Calculated properties

Calculations on the (01-15) surface of Sc4AgZn3 (space group R-3m) with r²SCAN yield a surface formation energy of 1.5 J m-2. With r²SCAN, we obtain for the (001) surface of Sr2Rh3As3 (space group Immm) a surface formation energy of 0.7 J m-2. Calculations on a (100)-oriented tetragonal Y4P3S surface (space group I4/mmm) with r²SCAN yield a surface formation energy of 0.8 J m-2. Calculations on a (01-13)-oriented trigonal Zr2CoCuGe2 surface (space group P3m1) (ISPIN = 1) with r2SCAN+rVV10 yield a surface formation energy of 2.2 J m-2. With r²SCAN, we obtain for a (110)-oriented tetragonal Ba3YMg4 surface (space group P4/mmm) a surface formation energy of 0.5 J m-2. With r2SCAN+rVV10, we obtain for a (10-14)-oriented rhombohedral ordered GeTe0.25Se0.75 surface (space group R3m) a surface formation energy of 0.3 J m-2. With r²SCAN, we obtain for the (001) surface of Cu2HgSnTeS3 (space group Cm) a surface formation energy of 0.3 J m-2. With r²SCAN, we obtain for the (11-20) surface of Ca2Fe2Ni15 (space group R-3m) a surface formation energy of 2.0 J m-2. With r²SCAN, we obtain for a (10-1)-oriented monoclinic Ba4Sn11NbO16 surface (space group Pm) a surface formation energy of 0.4 J m-2. With r²SCAN, we obtain for a (10-11)-oriented rhombohedral La2Hg3O6 surface (space group R-3c) a surface formation energy of 0.5 J m-2. Calculations on a (013)-oriented orthorhombic K2AgVS4 surface (space group Fddd) with r²SCAN yield a surface formation energy of 0.2 J m-2. With r²SCAN, we obtain for the (11-20) surface of Zr2V3Ru (space group P63/mmc) a surface formation energy of 2.4 J m-2. With r²SCAN, we obtain for a (20-1)-oriented monoclinic Ga4ZrO8 surface (space group C2/m) a surface formation energy of 0.8 J m-2. With r²SCAN, we obtain for the (120) surface of BaO3 (space group Aea2) (remark: may be polar) a surface formation energy of 0.7 J m-2. With r²SCAN, we obtain for a (211)-oriented cubic La3Bi5O12 surface (space group I-43m) (remark: may be polar) a surface formation energy of 0.8 J m-2. Calculations on a (10-11)-oriented hexagonal ThAg2 surface (space group P6/mmm) with r2SCAN+rVV10 yield a surface formation energy of 1.4 J m-2. With r2SCAN+rVV10, we obtain for the (101) surface of Ba8Sb4H2O (space group I4/mmm) a surface formation energy of 0.6 J m-2. Calculations on a (331)-oriented pyrochlore Tl2Pt2O7 surface with r²SCAN (remark: may be polar) yield a surface formation energy of 1.6 J m-2. With r²SCAN, we obtain for the (105) surface of CuCdAlTe3 (space group I-42d) a surface formation energy of 0.4 J m-2. With r2SCAN+U, we obtain for a (001)-oriented tetragonal Cu2MgO4 surface (space group I41/amd) a surface formation energy of 0.8 J m-2. Calculations on a (130)-oriented surface of orthorhombic thorium digermanide (ThGe2) (space group Cmmm) with GGA-PBEsol yield a surface formation energy of 1.1 J m-2. Calculations on a (1-10)-oriented triclinic In7IrSe20 surface (space group P1) with r2SCAN+rVV10 yield a surface formation energy of 0.2 J m-2. With r²SCAN, we obtain for a (100)-oriented cubic BaMoO3 surface a surface formation energy of 1.3 J m-2. Calculations on a (110)-oriented tetragonal Ga4GeSb2Te surface (space group I-42m) with r2SCAN+rVV10 yield a surface formation energy of 0.7 J m-2.